Q: What does ωB97M-V//ωB97X-D3(BJ) give for the gas-phase dissociative ionization e⁻ + c-C4H6F2 → C4H5F2 (SMILES FC1(F)[CH]CC1) + H⁺ + 2 e⁻ (parent molecule: 1,1-difluorocyclobutane)?
A: The thermochemical threshold energy at 0 K is 17.74 eV.

Q: What does ωB97M-V//ωB97X-D3(BJ) give for the gas-phase dissociative electron attachment e⁻ + GaMe3(PH3) → GaMe2(PH3)⁻ + CH3 (remark: not checked against measurements)?
A: The thermochemical threshold energy at 0 K is 2.41 eV.

Task: estimate the PBE0-D3(BJ)//ωB97X-D3(BJ) result for the gas-phase ion-pair formation e⁻ + AsMe2(NCO) → AsMe2⁺ + NCO⁻ + e⁻ (remark: not checked against measurements).
Answer: thermochemical threshold energy at 0 K 7.93 eV

Q: What does r2SCAN-D4//ωB97X-D3(BJ) give for the gas-phase ion-pair formation e⁻ + MgH(tBu) → MgH⁻ + tBu⁺ + e⁻ (remark: not checked against measurements)?
A: The thermochemical threshold energy at 0 K is 7.74 eV.